Calculated properties

CoPt8 (I4/mmm)
functional: r2SCAN+rVV10
net moment: 0.5 μB per atom